ordered MgS$_{0.5}$Se$_{0.5}$ (Cm, no. 8), neutral Mg vacancy (site 6 of 6), calculated in a cell of 36 atoms by PBE => calculated max. energy gap near E$_F$ 1.460 eV, calculated ε(lowest unoccupied) − ε(highest occupied) 1.460 eV